Simulation summary

Sc8Ge3AsTe4 (space group R-3m) by r2SCAN -> mean Bader charge (Sc) 1.61 e, mean Bader charge (Ge) -1.94 e, mean Bader charge (As) -1.80 e, mean Bader charge (Te) -1.32 e
In1 O6 Sr2 Ta1 (space group No. 14) by r2SCAN -> mean Bader charge (Sr) 1.63 e, mean Bader charge (In) 1.99 e, mean Bader charge (Ta) 3.00 e, mean Bader charge (O) -1.37 e